Simulation summary

Q: What does DFT (PBE) give for HfZr3O8 in Pmm2, #25 (+1.6% biaxial strain in the (100) plane)?
A: The maximum distance from Hf to its first-shell neighbors is 2.080 Å and the strain perpendicular to the (100) plane is -1.249 %.